Q: What does r²SCAN give for wurtzite BeO (remark: signs depend on the cell's orientation)?
A: The r33 is 1.35 pm/V, the r13 is -0.57 pm/V and the r51 is -0.37 pm/V.